First-principles data

Calculations on orthorhombic LiCu2BP2O10H2 in P2_12_12_1 with r2SCAN yield an effective electron mass in the b direction of 40 m_0.